Simulation summary

| Formula | Space group | Theory | Magnetic moment [μB/atom] |
|---|---|---|---|
| NaNbO2 | P63/mmc | r²SCAN+rVV10 | 0.00 |
| Ge2Sb2Te4Se | #164 | r²SCAN+D4 | 0.00 |
| ThPtC6 | #191 | r²SCAN+rVV10 | 0.00 |
| Mg9Pt4Ge | #194 | r²SCAN | 0.00 |
| Ti2CuC | #194 | r²SCAN | 0.12 |
| NiPt3 | #139 | GGA-PBEsol | 0.26 |
| LiAl(SO4)2 | #5 | HSE | 0.00 |
| CoO2H | R-3m | r²SCAN+U | 0.00 |
| TiTaS4 | #12 | r²SCAN+rVV10 | 0.00 |
| NaMn2O4 | R3m | GGA-PBE | 0.29 |
| Mn2FeSi | #129 | r²SCAN | 0.35 |
| SrPb2WO6 | #87 | r²SCANh | 0.00 |